Computed values

r²SCAN predicts that Pd3Ag2Au4 in C2/m has an optical dielectric constant (real part, 633 nm) of -6.8 and an imaginary part of the dielectric constant at a wavelength of 633 nm of 15. HSE gives InHf4N3 in P63/mmc a calculated Eg of 0.0 eV.